Computed values

r²SCAN run on monoclinic Ga2As2Se3Te3 (P2/m), lattice parameters set to Ga2Sb2Se3Te3 values finished: D(E) averaged from about 0.2 eV below to about 0.2 eV above EF = 0.393 states/eV per atom
SCAN run on La3SnO2 (I4/mmm) finished: D(E) averaged from about 0.2 eV below to about 0.2 eV above EF = 0.364 states/eV per atom
MS2 run on tetragonal NiSiP2 (P-4m2), -1% (001) biaxial strain finished: D(E) averaged from about 0.2 eV below to about 0.2 eV above EF = 0.356 states/eV per atom, average Fermi velocity = 5.097 10⁵ m/s
r²SCAN run on monoclinic NbTi2SiGe5 (C2), at 4 GPa finished: D(E) averaged from about 0.2 eV below to about 0.2 eV above EF = 0.304 states/eV per atom
r²SCAN run on RbKHgSb (P-3m1) finished: D(E) averaged from about 0.2 eV below to about 0.2 eV above EF = 0.544 states/eV per atom, relative energy E_rel (reference: P-6m2 structure) = -4.05 meV per atom
WC run on tetragonal Ta2PbBaO6 (P4/mmm), -2% (001) biaxial strain finished: D(E) averaged from about 0.2 eV below to about 0.2 eV above EF = 0.321 states/eV per atom
r²SCAN+SOC run on rhombohedral BiAu2AgCa4 (R-3m) finished: D(E) averaged from about 0.2 eV below to about 0.2 eV above EF = 0.390 states/eV per atom
optB88-vdW run on rhombohedral MoS2 (R-3m), lattice parameters set to NbS2 values finished: D(E) averaged from about 0.2 eV below to about 0.2 eV above EF = 0.463 states/eV per atom, average Fermi velocity = 2.909 10⁵ m/s
PBEsol run on monoclinic Al6Zr (C2/m) finished: D(E) averaged from about 0.2 eV below to about 0.2 eV above EF = 0.586 states/eV per atom
PBEsol run on cubic YP (Fm-3m) finished: D(E) averaged from about 0.2 eV below to about 0.2 eV above EF = 0.115 states/eV per atom
LDA run on KSmSe2 (R-3m) finished: D(E) averaged from about 0.2 eV below to about 0.2 eV above EF = 3.132 states/eV per atom, average Fermi velocity = 0.437 10⁵ m/s, DOS spin polarization near EF = 99.91 %, maximum site-projected spin moment = 5.328 Bohr magnetons
SCAN+rVV10 run on tetragonal MoB (I41/amd), at 2 GPa finished: D(E) averaged from about 0.2 eV below to about 0.2 eV above EF = 0.302 states/eV per atom
r²SCAN run on Hf4WIn3 (P4/mmm) finished: D(E) averaged from about 0.2 eV below to about 0.2 eV above EF = 0.653 states/eV per atom
PBEsol run on monoclinic Ti2CN (C2/m), uniaxial strain ∥ [100]: -3% finished: D(E) averaged from about 0.2 eV below to about 0.2 eV above EF = 0.304 states/eV per atom, E_strained − E_unstrained = 13.76 meV per atom, uniaxial stress (tension positive) = -14.63 GPa
optB88-vdW+SOC run on TiCrAl6 (P4/mmm) finished: D(E) averaged from about 0.2 eV below to about 0.2 eV above EF = 0.510 states/eV per atom, maximum site-projected spin moment = 1.641 Bohr magnetons, largest single-atom μ_orb (magnitude) = 0.009 Bohr magnetons
PBEsol run on orthorhombic Cu3AlPt2TaTi (Pmm2), -3% biaxial (001) strain at constant perpendicular cell length finished: D(E) averaged from about 0.2 eV below to about 0.2 eV above EF = 0.609 states/eV per atom, E_strained − E_unstrained = 35.40 meV per atom, average in-plane normal stress (+ tensile, − compressive) = -14.11 GPa
BLYP run on tetragonal AgCaTe2 (P4/mmm), lattice parameters set to CaAgSe2 values finished: D(E) averaged from about 0.2 eV below to about 0.2 eV above EF = 0.405 states/eV per atom, average Fermi velocity = 5.967 10⁵ m/s
WC run on tetragonal NiMoTi2 (P4/mmm) finished: D(E) averaged from about 0.2 eV below to about 0.2 eV above EF = 0.935 states/eV per atom, average Fermi velocity = 2.918 10⁵ m/s
r²SCAN run on rhombohedral GaAu2PtSc4 (R-3m), lattice parameters set to Sc4PtCu2Ga values finished: D(E) averaged from about 0.2 eV below to about 0.2 eV above EF = 0.579 states/eV per atom, arithmetic mean of the Voigt and Reuss shear moduli = 48.93 GPa, Hill-averaged Young's modulus = 132.7 GPa, C11 = 231.3 GPa, C12 = 126.8 GPa, C13 = 101.4 GPa
r²SCAN+SOC run on orthorhombic Zn2MoTi2Zr (Cmmm), uniaxial strain ∥ [001]: +3% finished: D(E) averaged from about 0.2 eV below to about 0.2 eV above EF = 0.872 states/eV per atom, E_strained − E_unstrained = 4.215 meV per atom, uniaxial stress (tension positive) = 2.442 GPa
PBEsol run on Ir6NiRu (Cmmm), +1.2% biaxial strain in the (001) plane (remark: doubtful: the average over energy may be far from the value at the Fermi level itself, and can even change the other way) finished: D(E) averaged from about 0.2 eV below to about 0.2 eV above EF = 1.119 states/eV per atom
HSE06 run on La2MnAlO6 (P4/mmm) (remark: doubtful: the run may have ended in a false, metastable or unconverged electronic or spin state) finished: D(E) averaged from about 0.2 eV below to about 0.2 eV above EF = 0.126 states/eV per atom, DOS spin polarization near EF = 100 %
r²SCAN run on PdPtNi6 (P-6m2), no spin finished: D(E) averaged from about 0.2 eV below to about 0.2 eV above EF = 2.841 states/eV per atom
PBEsol run on tetragonal Cr4Ta5 (I4/mmm), -3% biaxial (110) strain at constant perpendicular cell length finished: D(E) averaged from about 0.2 eV below to about 0.2 eV above EF = 0.776 states/eV per atom, E_strained − E_unstrained = 47.04 meV per atom, average in-plane normal stress (+ tensile, − compressive) = -17.75 GPa